compound & space group & system & functional & remark & result \\
\hline
WC & P-6m2 & free-standing 0.44 nm thick (11-20) film, 3 atomic layers & RPBE on rescaled r2SCAN geometries & functionals differ widely on its moments & electronic density of states at the Fermi energy, N(E$_{F}$) 0.777 states/(eV atom) \\
gas-phase dissociative ionization e⁻ + Hacac → acac⁺ (rearranged) + H + 2 e⁻ & - & parent molecule: acetylacetone (enol), acac: the neutral radical of the acetylacetonato ligand & CCSD(T)//ωB97X-D3(BJ) & - & thermochemical onset at 0 K 12.42 eV \\
bromine adatom on a clean molybdenum (110) surface & - & coverage of 0.89 × 10¹⁴ cm⁻² & r2SCAN+rVV10 & this method missed its lab check & E$_{slab}$+ads − E$_{slab}$ − E$_{ads}$,free -4.24 eV; E(adsorbate/surface) − E(surface) − ½E(Br$_{2}$) -3.07 eV \\
interstitial F in amorphous In-Ga-Zn oxide (In:Ga:Zn = 2:1:3) & - & mean over sites, Fermi level at the conduction band minimum, against ½F2 & r2SCAN meta-GGA & a learned potential made the glass; not checked against measurements & E$_{f}$ (q = -1) -2.99 eV \\
proton dissociation step [Fe(NH$_{3}$)$_{3}$(H$_{2}$O)$_{3}$]^2+ <=> [Fe(NH$_{3}$)$_{3}$(OH)(H$_{2}$O)$_{2}$]^+ + H^+ in water & - & - & r2SCAN-D4/SMD//B3LYP-D4 with 12 explicit outer waters & the same calculation in ωB97M-V/SMD missed its lab check; the method's mean absolute error on like measurements is 2.6 log units & pK_a at 25 °C 5.8 \\
gas-phase dissociative ionization e⁻ + AlCl3(NHMe2) → AlCl3 + HNMe2⁺ + 2 e⁻ & - & - & ωB97M-V//ωB97X-D3(BJ) & not checked against measurements & thermochemical onset at 0 K 10.05 eV \\
decomposition of adsorbed cyclo[CH$_{2}$CH$_{2}$CH$_{2}$CH$_{2}$CH$_{2}$] to adsorbed cyclo[CH$_{2}$CH$_{2}$CH$_{2}$CH$_{2}$CH] and adsorbed H on Si-terminated IrSi(011) (cell axes b < a < c) & - & - & RPBE//rev-vdW-DF2 & not checked against measurements & reaction energy relative to isolated adsorbed species, without coadsorbate interactions -0.17 eV \\
otherwise clean, 2×1-reconstructed (001) face of silicon with rebonded steps of type SB & - & reaction SiH2Cl* → SiH2* + Cl* (decomposition of an adsorbed fragment; the group's Cl moves to a surface Si atom that is three or more bonds from its site, and its Si atom bonds to a surface Si atom that is bonded to its site) at two neighbouring rebonded atoms at a step's foot (Si-SiH2Cl and Si-Cl), 4.73 nm² supercell & r2SCAN+rVV10 & a bare dimer is flat rather than buckled in some state; the steps were kept buckled, though a level form with spins is lower in some methods & length of the newly formed Cl-Si bond in the product 2.08 Å; d(Si-Si) of the new bond, product 2.35 Å \\